DFT results

formula & space group & case & theory & remark & result \\
\hline
monoclinic In₂Ga₄AsP₃Sb₂ & C2, no. 5 & - & PET-OMat-S+D3(BJ) (machine-learned potential) & - & ΔEf -0.2 eV atom⁻¹ \\
monoclinic AgSe₂O₅ & C2/c, no. 15 & - & HISS & - & computed VBM–CBM gap 0.0 eV \\
InNbO4 & P21/c & - & DFT-HSE06 & - & computed lowest direct band-gap energy E_dir 3.526 eV \\
rhombohedral Lu₂In₂S & R3̄m, no. 166 & with the lattice vectors of Sc₂In₂S & DFT-r2SCAN & without LO-TO splitting & maximum zone-center phonon frequency (no LO-TO splitting) 349 1/cm \\